Within DFT-HSE06, a Si-on-Ga substitution in GaP (gallium(III) phosphide) (25% Si-doped) (remark: doubtful) is found to have a net spin magnetic moment per cell of 0.114 Bohr magnetons and a largest local spin magnetic moment μ_spin of 0.020 Bohr magnetons.

Within DFT-r2SCAN, Cd substituting for Na (site 1 of 4) in Na6Cl5Br in P2/m (1 in 12) is found to have a net spin magnetic moment per cell of 1 Bohr magnetons and a largest local spin magnetic moment μ_spin of 0.368 Bohr magnetons.

Within r2SCAN+rVV10, a Cd-on-Ag substitution in Cs2YAgF6 in Fm-3m, no. 225 (1 of 4 replaced) is found to have a net spin magnetic moment per cell of 1 Bohr magnetons and a largest local spin magnetic moment μ_spin of 0.211 Bohr magnetons.

Within DFT-PBE, Ge substituting for As in RbKAs2F12 in P-1 (1 in 4) (remark: doubtful) is found to have a net spin magnetic moment per cell of 0.000 Bohr magnetons and a largest local spin magnetic moment μ_spin of 0.000 Bohr magnetons.

Within DFT-PBE, a P-on-O substitution in MgO (magnesia) in R-3m, no. 166 (-2.4% (111) epitaxial strain, dopant fraction 1/16) is found to have a net spin magnetic moment per cell of 1 Bohr magnetons and a largest local spin magnetic moment μ_spin of 0.306 Bohr magnetons.

Hf substituting for In (site 2 of 3) in In3GaAlSb5 in R3m (1 in 12) was studied in r2SCAN+rVV10 (remark: doubtful: the moment doesn't fit the electron count, so bands are partly filled on this k-mesh), where its net spin magnetic moment per cell equals 0.778 Bohr magnetons and its largest local spin magnetic moment μ_spin equals 0.289 Bohr magnetons.

A C-on-N substitution in willemite-II silicon nitride (12.5% C-doped) was studied in DFT-r2SCAN, where its net spin magnetic moment per cell equals 1 Bohr magnetons and its largest local spin magnetic moment μ_spin equals 0.394 Bohr magnetons.

Within DFT-PBEsol, a Ba-on-Th substitution in ThCN in C2/m, no. 12 (1 of 8 replaced) (remark: doubtful: the moment doesn't fit the electron count, so bands are partly filled on this k-mesh) is found to have a net spin magnetic moment per cell of 1.331 Bohr magnetons and a largest local spin magnetic moment μ_spin of 0.145 Bohr magnetons.

A neutral O vacancy defect (3-fold site) in MgTiO3 (magnesium metatitanate) in C2/m, no. 12 (30-atom supercell) was studied in DFT-r2SCAN, where its net spin magnetic moment per cell equals 2.002 Bohr magnetons and its largest local spin magnetic moment μ_spin equals 0.599 Bohr magnetons.

A neutral Na vacancy defect (11-fold site) in hexagonal sodium bismuthide in P63/mmc, no. 194 (24-atom supercell) was studied in DFT-PBEsol (remark: doubtful), where its net spin magnetic moment per cell equals 0.307 Bohr magnetons and its largest local spin magnetic moment μ_spin equals 0.020 Bohr magnetons.

Within DFT-r2SCAN, a N-on-O substitution (2-fold site) in VO2 (vanadium dioxide) in Pnma, no. 62 (1 of 16 replaced) is found to have a net spin magnetic moment per cell of 7 Bohr magnetons and a largest local spin magnetic moment μ_spin of 1.076 Bohr magnetons.

F substituting for O (next to 2 Li and 1 Ta) in LiTaO3 in Cmcm (8.33% F) was studied in DFT-PBEsol (remark: doubtful: the moment doesn't fit the electron count, so bands are partly filled on this k-mesh), where its net spin magnetic moment per cell equals 0.591 Bohr magnetons and its largest local spin magnetic moment μ_spin equals 0.124 Bohr magnetons.

Within PBE+D3(BJ), an As-on-Se substitution (site 3 of 4) in Hf2ZrS2Se4 in P3m1, no. 156 (1 of 16 replaced) (remark: doubtful: the moment doesn't fit the electron count, so bands are partly filled on this k-mesh) is found to have a net spin magnetic moment per cell of 0.627 Bohr magnetons and a largest local spin magnetic moment μ_spin of 0.093 Bohr magnetons.

Within DFT-PBE, a neutral Mg vacancy defect (site 1 of 2) in Mg3ZnO4 in P-6m2, no. 187 (32-atom supercell) (remark: doubtful: the moment doesn't fit the electron count, so bands are partly filled on this k-mesh) is found to have a net spin magnetic moment per cell of 1.622 Bohr magnetons and a largest local spin magnetic moment μ_spin of 0.155 Bohr magnetons.

V substituting for Fe in Co2FeSi in Fm-3m (1 in 8) was studied in DFT-PBEsol, where its net spin magnetic moment per cell equals 39.92 Bohr magnetons and its largest local spin magnetic moment μ_spin equals 2.708 Bohr magnetons.

A neutral Si vacancy defect (site 3 of 4) in SnSi4C5 in Cm, no. 8 (30-atom supercell) was studied in DFT-PBEsol (remark: doubtful), where its net spin magnetic moment per cell equals 1.926 Bohr magnetons.

An As-on-S substitution (site 4 of 4) in ZrSnS4 in P3m1, no. 156 (1 of 16 replaced) was studied in DFT (LDA) (remark: doubtful: the moment doesn't fit the electron count, so bands are partly filled on this k-mesh), where its net spin magnetic moment per cell equals 0.779 Bohr magnetons and its largest local spin magnetic moment μ_spin equals 0.149 Bohr magnetons.

A Sb-on-Pb substitution in Pb2HfTiO6 in I4mm, no. 107 (1 of 8 replaced) was studied in DFT-r2SCAN (remark: doubtful: the moment doesn't fit the electron count, so bands are partly filled on this k-mesh), where its net spin magnetic moment per cell equals 0.778 Bohr magnetons and its largest local spin magnetic moment μ_spin equals 0.401 Bohr magnetons.

A neutral K vacancy defect (next to 8 K) in cubic potassium antimonide in Fm-3m, no. 225 (32-atom supercell) was studied in DFT-PBE (remark: doubtful), where its net spin magnetic moment per cell equals 0.000 Bohr magnetons and its largest local spin magnetic moment μ_spin equals 0.000 Bohr magnetons.

Within DFT-PBEsol, an Au-on-Cd substitution in wurtzite cadmium sulphide (1 of 18 replaced) (remark: doubtful) is found to have a net spin magnetic moment per cell of 0.253 Bohr magnetons and a largest local spin magnetic moment μ_spin of 0.057 Bohr magnetons.

A N-on-O substitution in SrCu2O2 in I41/amd, no. 141 (12.5% N-doped) was studied in RPBE, where its net spin magnetic moment per cell equals 0.998 Bohr magnetons and its largest local spin magnetic moment μ_spin equals 0.349 Bohr magnetons.

A Sb-on-C substitution in 3C-silicon carbide in F-43m, no. 216 (1 of 27 replaced) was studied in DFT-r2SCAN (remark: doubtful), where its net spin magnetic moment per cell equals 0.301 Bohr magnetons and its largest local spin magnetic moment μ_spin equals 0.004 Bohr magnetons.

A C-on-N substitution (next to 1 Al and 5 Ga) in Ga3AlN4 in Cmmm, no. 65 (6.25% C-doped) was studied in DFT-PBE (remark: doubtful), where its net spin magnetic moment per cell equals 0.442 Bohr magnetons and its largest local spin magnetic moment μ_spin equals 0.063 Bohr magnetons.

Within DFT (LDA), a Ga-on-Zn substitution in CdZnSeTe in R3m, no. 160 (1 of 7 replaced) (remark: doubtful: the moment doesn't fit the electron count, so bands are partly filled on this k-mesh) is found to have a net spin magnetic moment per cell of 0.556 Bohr magnetons and a largest local spin magnetic moment μ_spin of 0.098 Bohr magnetons.

Within PBE+D3(BJ), a Li-on-Cd substitution in CdHgBr4 in P-4m2, no. 115 (+2% (001) epitaxial strain, dopant fraction 1/4) (remark: doubtful: the moment doesn't fit the electron count, so bands are partly filled on this k-mesh) is found to have a net spin magnetic moment per cell of 0.833 Bohr magnetons and a largest local spin magnetic moment μ_spin of 0.077 Bohr magnetons.

A neutral Sn vacancy defect (site 2 of 2) in Sn3GeO8 in Immm, no. 71 (24-atom supercell) was studied in DFT-PBEsol, where its net spin magnetic moment per cell equals 3.997 Bohr magnetons and its largest local spin magnetic moment μ_spin equals 0.624 Bohr magnetons.

Within DFT (LDA), a Bi-on-Se substitution (site 2 of 2) in Cd5HgSe2Te4 in P3m1, no. 156 (1 of 6 replaced) (remark: doubtful) is found to have a net spin magnetic moment per cell of 0.000 Bohr magnetons and a largest local spin magnetic moment μ_spin of 0.000 Bohr magnetons.

Within DFT-PBEsol, a Mn-on-Fe substitution in ε-iron monosilicide (6.25% Mn-doped) is found to have a net spin magnetic moment per cell of 1 Bohr magnetons and a largest local spin magnetic moment μ_spin of 0.646 Bohr magnetons.

Within DFT-r2SCAN, a P-on-O substitution in K2NiO2 in I4/mmm, no. 139 (-1% (001) epitaxial strain, dopant fraction 1/10) is found to have a net spin magnetic moment per cell of 9 Bohr magnetons and a largest local spin magnetic moment μ_spin of 1.308 Bohr magnetons.

Within DFT-r2SCAN, a Sr-on-Y substitution in LaYO3 (lanthanum yttrium oxide) in R32, no. 155 (1 of 6 replaced) is found to have a net spin magnetic moment per cell of 0.999 Bohr magnetons and a largest local spin magnetic moment μ_spin of 0.139 Bohr magnetons.

Fe substituting for Zn (site 2 of 2) in Mg2CdZn2O5 in R3m (25% Fe) was studied in LAK (remark: doubtful: the moment doesn't fit the electron count, so bands are partly filled on this k-mesh), where its net spin magnetic moment per cell equals 4.325 Bohr magnetons and its largest local spin magnetic moment μ_spin equals 3.819 Bohr magnetons.

Within DFT-PBE, a neutral P vacancy defect in AlP (aluminium phosphide) in Imm2, no. 44 (-1% biaxial strain in the (110) plane, 32-atom supercell) is found to have a net spin magnetic moment per cell of 0.998 Bohr magnetons and a largest local spin magnetic moment μ_spin of 0.321 Bohr magnetons.